Simulation summary

With DFT (PBE), we obtain for MgO8Zn7 (Pm) (+1.6% strain along [010], no Poisson relaxation) a calculated bandgap energy of 0.95 eV.

Calculations on Sc5AlN6 (C2/m) (-1.5% biaxial strain in the (001) plane, other dimensions held) with DFT (PBEsol) yield a calculated bandgap energy of 0.00 eV.